With HSE06 on r2SCAN geometries, we obtain for an O atom (bonded to 1 In, 1 Ga and 1 Zn; 1.76 Å from the defect) at interstitial H (charge +1; as a hydroxyl; nearest metals Ga at 2.5 Å, Zn at 2.5 Å, Zn at 2.5 Å, Zn at 2.6 Å and Ga at 3.0 Å) in InGaZnO₄ in the amorphous phase (remark: such values missed their lab check; a learned potential made the glass) a quadrupole coupling C_Q of ¹⁷O of -3.43 MHz.